Sn3TeS3Se2 (Cm) was studied in rVV10 (remark: without LO-TO splitting), where its highest zone-center phonon equals 273 cm-1.

WIr4Al3 (#123) (using the WCu4Al3 cell parameters) was studied in r2SCAN, where its calculated band gap equals 0.00 eV.